Calculated properties

formula  system  functional  remark  result
slab model of the tetragonal ZrO2 (101) surface (P42/nmc, free-standing, 6 cation layers)  indexed on a 3.6 × 3.6 × 5.2 Å cell, bare, doped with 1 Zn for Zr and 1 O vacancy per 45 Å² cell, dopants in the second cation layer  PBEsol on r2SCAN+rVV10 geometries  not checked against measurements  E_sol (wurtzite ZnO consumed, monoclinic ZrO2 released) 0.588 eV per Zn; doping-induced change in the vacuum level difference (dopant-side surface minus opposite surface) -0.79 eV
polar o-phase (Pca21) Hf0.5Zr0.5O2 (100) film with 6 layers of metal ions and vacuum on both sides  polar axis c, Hf and Zr in alternate planes, 1×2 cell, bare, doped with 1 Zn for Hf and 1 O vacancy per 51 Å² cell, dopants in the second cation layer at the face with the lower vacuum level before doping  r2SCAN on r2SCAN+rVV10 geometries  not checked against measurements  E_sol (wurtzite ZnO consumed, monoclinic HfO2 released) 1.030 eV per Zn; vacuum-level step of the doped film minus that of the undoped film (each as the originally higher-level face minus the other) -0.40 eV